{"compound": "bare WC(0001), ending in W", "system": "ordered monolayer of the carboxylic acid C5H10O2 (R-COOH → RCOO* + ½ H2, R = butyl), grafting density 4.55 molecules/nm², 1 per simulation cell", "method": "optB88-vdW on rev-vdW-DF2 geometries", "remark": "not checked against measurements; noisy by about 0.05 eV", "work function of the uncoated surface [eV]": 5.07}
{"compound": "intermediate in the aqueous cleavage of the Si-O bond of Si(CH2CH2CF3)(OH)2-OSiH3 (a cluster model of a low-k film or a silane's monolayer) by H3PO4", "system": "3 further explicit waters, etchant at 1 mol/L, associative path; at this point: adduct", "method": "B3LYP-D4/C-PCM", "Si-O distance (bond to the leaving group) [Å]": 2.055}